Compound  Case  Functional  Remark  Result
reaction CH4* → CH3* + H* on Si-terminated tetragonal MoSi2(112) precovered with 6.5 CH3 per nm²  slab cell with a surface area of 1.24 nm²  rev-vdW-DF2  this method missed its lab check on clean surfaces' barriers; the surface itself rearranges; the layer has a lower arrangement that the search missed; may include a further rebuilding of the surface  activation barrier relative to the adsorbed reactant 2.05 eV
amorphous ZrSiO4  one H2 molecule, at one cell's lowest site, centred 2.33 Å from the nearest atom of the undisturbed glass, closest contact H to O 2.07 Å  r²SCAN on r²SCAN+rVV10 geometries  not checked against measurements; a learned potential made the glass  incorporation energy relative to the isolated gas species (negative if bound) 0.05 eV